[DFT-PBE] fcc Ni: crystal density = 8.941 g/cm³, mean nearest-neighbour (NN) spacing = 2.489 Å, unit-cell edge length a = 3.520 Å, avg. NN distance at the Ni site (12 neighbors) = 2.489 Å [lab value: density 8.9 g/cm³ (cubic, 293 K), a = 3.52 Å]
[DFT-PBE] CdCoO2 (No. 65): crystal density = 7.157 g/cm³, mean nearest-neighbour (NN) spacing = 2.258 Å, unit-cell edge length a = 6.487 Å, lattice parameter b = 9.254 Å, length of lattice vector c = 3.144 Å, avg. NN distance at the Co site (6 neighbors) = 2.277 Å
[DFT-PBE] TaNbW2 (C2/m), C2/m order with 67% unlike pairs: crystal density = 15.66 g/cm³, mean nearest-neighbour (NN) spacing = 2.778 Å, unit-cell edge length a = 5.623 Å, lattice parameter b = 9.172 Å, length of lattice vector c = 5.592 Å, β (conventional cell) = 109.4 °
[DFT-PBE] ZrGeO4 (No. 65): crystal density = 5.497 g/cm³, mean nearest-neighbour (NN) spacing = 1.964 Å, unit-cell edge length a = 6.601 Å, lattice parameter b = 6.751 Å, length of lattice vector c = 3.089 Å, avg. NN distance at the Zr site (6 neighbors) = 2.095 Å
[DFT-PBEsol] AgBiS2 (No. 38): crystal density = 7.206 g/cm³, mean nearest-neighbour (NN) spacing = 2.619 Å, unit-cell edge length a = 3.865 Å, lattice parameter b = 3.656 Å, length of lattice vector c = 12.43 Å, avg. NN distance at the Ag site (5 neighbors) = 2.675 Å [lab value: AgBiS2 (matildite, P-3m1): density 6.9 g/cm³]
[DFT-PBE] MgSn3O4 (No. 123): crystal density = 5.218 g/cm³, mean nearest-neighbour (NN) spacing = 2.219 Å, unit-cell edge length a = 3.352 Å, length of lattice vector c = 12.59 Å, avg. NN distance at the Mg site (6 neighbors) = 2.230 Å
[DFT-PBE] RuNiCu (No. 156): crystal density = 9.945 g/cm³, mean nearest-neighbour (NN) spacing = 2.537 Å, unit-cell edge length a = 2.612 Å, length of lattice vector c = 6.311 Å, avg. NN distance at the Ru site (12 neighbors) = 2.610 Å
[DFT (LDA)] ReMoO6 (P4/mnc): crystal density = 5.992 g/cm³, mean nearest-neighbour (NN) spacing = 1.859 Å, unit-cell edge length a = 5.291 Å, length of lattice vector c = 7.488 Å